| formula | symmetry | case | method | remark | result |
|---|---|---|---|---|---|
| TiNbO4 | Pnc2 | - | DFT (PBEsol) | - | lattice constant a 5.027 Å; lattice constant b 4.662 Å; lattice constant c 5.588 Å; density 5.193 g/cm³; mean distance to the nearest neighbour 1.937 Å; shortest distance between two atoms 1.928 Å |
| FeSi-type PtGa | - | neutral Ga-on-Pt antisite defect (Ga_Pt), Ga-rich limit, 32-atom supercell | DFT (PBE) | - | formation energy 0.3 eV |
| rutile WO2 | P42/mnm | N substituting for O, 25% N | r2SCAN meta-GGA | - | lattice constant a 4.913 Å; lattice constant c 2.785 Å; mean distance from the doped site to its 3 nearest neighbours 1.977 Å; change in volume per atom 0.970 % |
| In3NPAs | P3m1 | (11-20) surface plane, 6.0 Å thick film | r2SCAN meta-GGA | - | ionization energy 5.1 eV |
| FeAs4 | C2/c | (001) surface plane, 14.8 Å thick film | SevenNet-0 (machine-learned potential) | - | surface energy 0.7 J/m2 |
| rock-salt sodium fluoride | Fm-3m | neutral Na vacancy (V_Na), 32-atom supercell | DFT (PBEsol) | - | mean outward shift of the defect site's first shell of neighbours 0.127 Å; largest shift of a host atom 0.127 Å |
| TiNbMo2 | Imm2 | - | DFT (PBEsol) | - | volume 16 Å³/atom |
| NbWSi4 | - | (010) surface slab, film thickness ca. 12 Å, Miller indices {001} in the underlying tetragonal lattice, As substitution at the outermost Si positions | DFT (PBE) | - | work function 4.7 eV |
| ordered In2.5Al0.5NSb2 | Pm | neutral Cu interstitial (Cu_i), vs. pure elements, 24 atoms/cell | DFT-LDA | doubtful: it includes the strain energy of another functional's geometry | formation energy 0.6 eV |
| ordered Mg0.2Zn0.8O | Cm | neutral Zn vacancy (V_Zn) (site 3 of 4), vs. pure elements, 30 atoms/cell | r²SCAN+D3(BJ) | doubtful: it includes the strain energy of another functional's geometry | formation energy 6.3 eV |
| Ga6AsP2Sb3 | P31m | (10-10) surface plane, 18.7 Å thick film | r2SCAN meta-GGA | doubtful: it includes the strain energy of another functional's geometry | surface energy 0.4 J/m2 |
| TiNbAlC | P-6m2 | (11-20) surface, 6.1 Å film | r2SCAN meta-GGA | - | computed band gap 0.0 eV |